Calculations on monolayer GeSe (SnS type) (polar initial guess, then relaxed) with DFT (PBEsol) (remark: not checked against measurements) yield a lattice constant along the armchair direction of 4.071 Å, a lattice constant along the zigzag direction of 3.943 Å, a thickness between the outermost atomic planes of 2.64 Å, an in-plane polar displacement of the cations along the armchair (AC) direction of 0.245 Å, an in-plane dipole moment per unit area (2D polarization) of 285 pC/m and an effective charge per metal atom averaged over the polar displacement of 5.8 e. Calculations on monolayer SnTe (SnS type) (under -2% biaxial strain, relaxed from a polar initial structure) with r2SCAN+rVV10 (remark: not checked against measurements) yield a lattice constant along the armchair direction of 4.513 Å, a lattice constant along the zigzag direction of 4.411 Å, a thickness between the outermost atomic planes of 3.12 Å, an in-plane polar displacement of the cations along the armchair (AC) direction of 0.111 Å, an in-plane dipole moment per unit area (2D polarization) of 137 pC/m and an effective charge per metal atom averaged over the polar displacement of 7.7 e.